Calculated properties

PtSi2 (space group C2/m) by RPA@r²SCAN → E_f -0.3 eV per atom
Ni2Ge (dinickel germanide) (space group P63/mmc) by rMS-RPBEl (remark: doubtful: it includes the strain energy of another functional's geometry) → E_f -0.3 eV per atom; vs measured: Ni2Ge (Pnma): formation enthalpy -26.3 kcal/mol (298 K)
BaFePtP2 (space group F222) by r²SCAN → E_f -0.9 eV per atom
Cs2NpI6 (space group Fm-3m) by GGA-PBEsol → E_f -1.3 eV per atom
Zr2SnS6 (space group P-3m1) by DFT-LDA (remark: doubtful: it includes the strain energy of another functional's geometry) → E_f -1.3 eV per atom
In3Al3As4Sb2 (space group Cm) by r²SCAN-L (remark: doubtful: it includes the strain energy of another functional's geometry) → E_f -0.4 eV per atom
CaIn2Te4 (space group I422) by PET-OMat-S (machine-learned potential) → E_f -0.6 eV per atom
HfSi3S8 (space group C2/m) by TPSS (remark: doubtful: it includes the strain energy of another functional's geometry) → E_f -0.6 eV per atom
SnPt2SeS2 (space group C2/m) by r²SCAN-L (remark: doubtful: it includes the strain energy of another functional's geometry) → E_f -0.4 eV per atom
BaSrLaNbO6 (space group Cm) by r²SCAN → E_f -3.3 eV per atom
La4Ga3FeO12 (space group P-1) by r²SCAN+rVV10 → E_f -3.0 eV per atom
CdN6 (space group P21/c) by r²SCAN+D3(BJ) (remark: doubtful: it includes the strain energy of another functional's geometry) → E_f 0.4 eV per atom; vs measured: CdN6 (Pbca): formation enthalpy 108 kcal/mol (298 K)
MgGeTeO6 (space group P312) by SevenNet-l3i5 (machine-learned potential) → E_f -1.6 eV per atom
TaPd6Bi (space group P4/mmm) by rMS-RPBEl → E_f -0.4 eV per atom
Ca2NiO3F (space group P4/nmm) by HSE → E_f -2.5 eV per atom
Pb4HgS5 (space group R-3m) by r²SCAN → E_f -0.5 eV per atom
LiAgAl2Se4 (space group I-4) by DFT-LDA (remark: doubtful: it includes the strain energy of another functional's geometry) → E_f -0.8 eV per atom
SrCa3Ir2Ag2N2 (space group Pmna) by DFT-LDA (remark: doubtful: it includes the strain energy of another functional's geometry) → E_f -0.8 eV per atom
CsTlAg2Br4 (space group I222) by HSE → E_f -1.0 eV per atom
Mg3Pd4Pb2 (space group P-3m1) by r²SCAN → E_f -0.5 eV per atom
GdYO4 (space group C2/m), C2/m-type order, 64% pairs of dissimilar atoms by GGA-PBEsol → E_f -3.1 eV per atom
NbV3CN3 (space group P3m1) by PET-OMat-S (machine-learned potential) → E_f -0.9 eV per atom
Sc2Mg3Ge (space group Pm) by r²SCAN → E_f -0.2 eV per atom
Sr2FeMoS6 (space group Fm-3m) by r²SCAN+rVV10 (remark: doubtful: it includes the strain energy of another functional's geometry) → E_f -1.2 eV per atom